compound, method, remark, bond dissociation energy (BDE) at 0 K [eV]
gas-phase dissociation GaH3(NHMe2) → GaH2(NHMe2) + H, ωB97M-V//ωB97X-D3(BJ), not checked against measurements, 3.56